{"compound": "InGaZnO4 quenched into the amorphous state at 3 K ps⁻¹", "system": "H that isn't a hydroxyl's at an O vacancy holding one H (charge 0; with one electron trapped on metals)", "method": "HSE06 on r²SCAN geometries", "remark": "not checked against measurements; a learned potential made the glass; such forms are almost never the stable ones; most sites may ionize in a larger cell", "average isotropic ¹H HFCC for 6 sites [MHz]": 97, "minimum isotropic ¹H hyperfine coupling constant over 6 sites [MHz]": 5, "maximum isotropic ¹H hyperfine coupling constant over 6 sites [MHz]": 184, "standard deviation (1σ) of the ¹H isotropic hyperfine coupling constant over 6 sites [MHz]": 62}